First-principles data

At the r2SCAN level, PtSi$_{51}$ in P1, triclinic shows a net magnetic moment of 0.00 μB/atom.